Compound  Space group  Theory  Result
ZnPdNiHf  No. 119  DFT (r2SCAN)  N(E_F) with SOC 0.36 per eV per atom
AlZn4Sr2Si3  No. 115  DFT (r2SCAN)  plasma frequency 4.11 eV; root-mean-square Fermi velocity 7.54 ×10⁵ m/s; λ × ρ_0 25.4 ×10⁻¹⁶ Ω m²; minimum plasma energy ħω_p 1.57 eV; maximum Drude plasma frequency 4.91 eV; resistivity scaling figure of merit ρλ for the best axis 18.5 ×10⁻¹⁶ Ω m²
Cs2Sb4O11  No. 12  DFT (r2SCAN)  modulus of rigidity (G) 45.5 GPa; E 117 GPa; Poisson's ratio (μ) 0.28; D_calc 5.59 g/cm^3; bulk modulus 86.5 GPa; universal anisotropy 0.51
PuCs2O3  No. 36  DFT (r2SCAN)  E_form -2.4 eV per atom
Ge5AsTe4  I4/mmm  r2SCAN+rVV10  modulus of rigidity (G) 22.9 GPa; E 59.3 GPa; Poisson's ratio (μ) 0.30; D_calc 6.36 g/cm^3; bulk modulus 46.4 GPa; universal anisotropy 3.5
ReTl2KF8  No. 10  DFT (r2SCAN)  avg. Bader vol. (K) 21.4 Å3; avg. Bader vol. (Tl) 33.4 Å3; avg. Bader vol. (Re) 10.2 Å3; avg. Bader vol. (F) 16.7 Å3
Cu2LaNaF8  No. 97  r2SCAN+U  maximum spin moment within an atomic sphere 0.79 μ_B; ΔE (lowest non-altermagnetic order minus lowest altermagnetic order) -0.6 meV per magnetic atom
RhNi2MgC  No. 123  DFT (r2SCAN)  ħω_p (intraband, unscreened) 3.57 eV; smallest eigenvalue of the unscreened plasma frequency tensor 3.43 eV; lowest-energy plasmon 7.86 eV; localized surface plasmon resonance quality factor −ε_1/ε_2 at 633 nm 0.07; solar absorptivity of the opaque material 45 %; daylight transmittance of a 10 nm film 29 %
IrIn6O12  No. 148  r2SCAN shifted to the HSE06 gap  calculated offset of the absorption onset above the band gap 0.07 eV; absorption threshold for vertical transitions at α = 10 μm⁻¹ 2.20 eV; α at 589 nm (direct transitions only) 7.2 per μm; ideal solar cell efficiency for a 0.5 μm thick absorber with direct absorption only 21.7 %
barium hexafluorophosphate (Ba(PF6)2)  No. 115  r2SCAN+rVV10 shifted to the HSE06 gap  long-wavelength index of refraction 1.37; ε_∞ 1.87; RI at 589 nm 1.37; long-wavelength birefringence 0.001; birefringence (λ = 589 nm) 0.002; Abbe's number 130
InAuPdMn  No. 216  DFT (r2SCAN)  reflectance dip wavelength 460 nm; reflectivity at the dip 32 %
Cu2AgRb2Cl6  No. 12  r2SCAN+U+rVV10  Cu–Cl nearest-neighbor distance 2.19 angstrom; Ag–Cl nearest-neighbor distance 2.51 angstrom; Rb–Cl nearest-neighbor distance 3.31 angstrom
Pt3Pd2Sc4  No. 12  DFT (r2SCAN)  plasma frequency 3.43 eV; root-mean-square Fermi velocity 3.78 ×10⁵ m/s; λ × ρ_0 17.1 ×10⁻¹⁶ Ω m²; minimum plasma energy ħω_p 3.23 eV; maximum Drude plasma frequency 3.58 eV; resistivity scaling figure of merit ρλ for the best axis 15.8 ×10⁻¹⁶ Ω m²
AuIr4La8  No. 166  DFT (r2SCAN)  E_form -0.7 eV per atom
ordered YSb0.5P0.5  No. 166  r2SCAN+rVV10  Y 4d projected DOS at the Fermi level (states/eV per Y atom) 0.14; Sb 5s projected DOS at the Fermi level (states/eV per Sb atom) 0.001; Sb 5p projected DOS at the Fermi level (states/eV per Sb atom) 0.15; P 3p projected DOS at the Fermi level (states/eV per P atom) 0.060
RbCsGeSe2S  No. 12  r2SCAN+rVV10 shifted to the HSE06 gap  calculated offset of the absorption onset above the band gap 0.35 eV; absorption threshold for vertical transitions at α = 10 μm⁻¹ 3.61 eV; α at 589 nm (direct transitions only) 0.00 per μm; ideal solar cell efficiency for a 0.5 μm thick absorber with direct absorption only 4.7 %
HfBa4S6  No. 167  r2SCAN + SOC  E_g (r2SCAN+SOC) 2.38 eV
Pd2Y4O  No. 139  DFT (r2SCAN)  avg. Bader vol. (Y) 17.1 Å3; avg. Bader vol. (Pd) 36.6 Å3; avg. Bader vol. (O) 13.0 Å3
InPt2Sc6  No. 71  DFT (r2SCAN)  Sc 3d projected DOS at the Fermi level (states/eV per Sc atom) 0.93; Pt 5d projected DOS at the Fermi level (states/eV per Pt atom) 0.097; In 5s projected DOS at the Fermi level (states/eV per In atom) 0.008; In 5p projected DOS at the Fermi level (states/eV per In atom) 0.17
Cu3Na5HAs4O16  No. 2  r2SCAN+U  As 4p orbital occupancy per atom 1.2; centroid of the occupied As 4p PDOS (E_VBM = 0) -4.73 eV; O 2p orbital occupancy per atom 5.1; centroid of the occupied O 2p PDOS (E_VBM = 0) -2.57 eV
Au3Ca6Ge5  No. 8  DFT (r2SCAN)  plasma frequency 2.49 eV; root-mean-square Fermi velocity 4.00 ×10⁵ m/s; λ × ρ_0 34.8 ×10⁻¹⁶ Ω m²; minimum plasma energy ħω_p 1.02 eV; maximum Drude plasma frequency 3.81 eV; resistivity scaling figure of merit ρλ for the best axis 15.2 ×10⁻¹⁶ Ω m²
Al7Cu2Y2Ca  No. 166  DFT (r2SCAN)  Cu–Al nearest-neighbor distance 2.53 angstrom; Al–Al nearest-neighbor distance 2.71 angstrom; Ca–Cu nearest-neighbor distance 3.19 angstrom; Y–Al nearest-neighbor distance 3.20 angstrom
Zn7S2O18H10  No. 2  hybrid DFT (HSE06)  calculated minimum direct band gap 5.19 eV; calculated band gap with SOC 5.14 eV
ScMg2Au2Zn2  R-3m  DFT (r2SCAN)  average net Bader charge per Sc atom 1.56 e; average net Bader charge per Mg atom 1.51 e; average net Bader charge per Au atom -2.22 e; average net Bader charge per Zn atom -0.07 e
Zn8AuAg4  No. 25  DFT (r2SCAN)  N(E_F) 0.21 per eV per atom
Sc2Cu2Sr3O5Se2  No. 139  r2SCAN shifted to the HSE06 gap  long-wavelength index of refraction 2.27; ε_∞ 5.15; RI at 589 nm 2.38; long-wavelength birefringence 0.029; birefringence (λ = 589 nm) 0.048; Abbe's number 13
Pd3Ge  No. 62  DFT (r2SCAN)  modulus of rigidity (G) 38.9 GPa; E 108 GPa; Poisson's ratio (μ) 0.38; D_calc 10.7 g/cm^3; bulk modulus 147 GPa; universal anisotropy 0.83
Sc3NbNi8  R3m  DFT (r2SCAN)  Sc 3d orbital occupancy per atom 1.9; occupied Sc 3d band centre relative to E_F -2.43 eV; Nb 4d orbital occupancy per atom 4.4; occupied Nb 4d band centre relative to E_F -2.67 eV; Ni 3d orbital occupancy per atom 8.8; occupied Ni 3d band centre relative to E_F -2.25 eV
CuLi2Cl3  No. 44  DFT (r2SCAN)  average net Bader charge per Li atom 0.90 e; average net Bader charge per Cu atom 0.64 e; average net Bader charge per Cl atom -0.81 e
SrLaGaO4  Cmcm  DFT (r2SCAN)  electron effective mass m_e* along the c direction 0.57 mₑ; conduction-band effective mass along a 0.57 mₑ; effective electron mass in the b direction 0.90 mₑ
LaAg2Sn  Fm-3m  DFT (r2SCAN)  average net Bader charge per La atom 1.45 e; average net Bader charge per Ag atom -0.54 e; average net Bader charge per Sn atom -0.37 e
ZnPtYGe2  No. 119  DFT (r2SCAN)  imaginary part of the interband dielectric function at 0.5 eV 1.9; imaginary part of the interband dielectric function at 0.75 eV 13; imaginary part of the interband dielectric function at 1 eV 30; imaginary part of the interband dielectric function at 1.25 eV 43; imaginary part of the interband dielectric function at 1.5 eV 30; imaginary part of the interband dielectric function at 2 eV 19